Simulation summary

monoclinic Ti2GeO6 (C2) by SCAN (remark: doubtful) -> hole effective mass (harmonic mean over directions) 2.598 m₀
orthorhombic K2PdBr3Cl (Amm2) by rSCAN (remark: doubtful) -> hole effective mass (harmonic mean over directions) 3.202 m₀
orthorhombic ordered K2AgAs0.5P0.5 (Amm2) by GGA-PBE -> hole effective mass (harmonic mean over directions) 1.716 m₀, G_H 10.48 GPa, modulus of elasticity (Hill average) 26.95 GPa, frequency of the highest optical mode at Γ in the computed cell 277.0 1/cm, ΔH_mix relative to K2AgAs (Cmcm) and K2AgP (Cmcm) 0.833 meV atom⁻¹, Poisson's ratio (Voigt–Reuss–Hill average) 0.286
monoclinic ordered Pb2Mo0.5W0.5O5 (Cm) by GGA-PBEsol -> hole effective mass (harmonic mean over directions) 2.397 m₀
rhombohedral Na2NbSbO6 (R3) by r²SCAN (remark: doubtful) -> hole effective mass (harmonic mean over directions) 4.149 m₀
orthorhombic Ba2SrTi3O9 (Cmmm) by r²SCAN (remark: doubtful) -> hole effective mass (harmonic mean over directions) 1.181 m₀
stannite copper zinc germanium sulfide (I-42m) by GGA-PBEsol -> hole effective mass (harmonic mean over directions) 0.247 m₀
monoclinic ZrTi2GeO8 (Pm) by r²SCAN (remark: doubtful) -> hole effective mass (harmonic mean over directions) 4.524 m₀
orthorhombic ordered Sc0.5In0.5N (Pmmn) by GGA-PBE -> hole effective mass (harmonic mean over directions) 0.565 m₀
rhombohedral Sc5Ga3O12 (R3) by r²SCAN (remark: doubtful) -> hole effective mass (harmonic mean over directions) 1.290 m₀
monoclinic YTaO4 (yttrium tantalate) (P21/c) by GGA-PBE -> hole effective mass (harmonic mean over directions) 3.384 m₀
tetragonal LaGe2TaO8 (I-4m2) by r2SCAN+D3(BJ)-ATM (remark: doubtful) -> hole effective mass (harmonic mean over directions) 0.850 m₀
CdGeBrCl5, 2D sheet by optB88-vdW (remark: doubtful) -> hole effective mass (harmonic mean over directions) 2.904 m₀
zincblende gallium nitride (F-43m) by GGA-PBEsol -> hole effective mass (harmonic mean over directions) 0.353 m₀; vs measured: GaN (wurtzite, P63mc): hole mass = 0.8 m_e
Ba3TaNbO8 (R3m) by GGA-PBEsol (remark: doubtful) -> hole effective mass (harmonic mean over directions) 2.207 m₀
monoclinic ordered SnS0.5Se1.5 (Cm) by PBEsol+D3 (remark: doubtful) -> hole effective mass (harmonic mean over directions) 0.866 m₀